{"formula": "a-As46Se33Ge21", "xc": "DFT-r2SCAN", "remark": "a learned potential made the glass", "static dielectric constant": 12.2}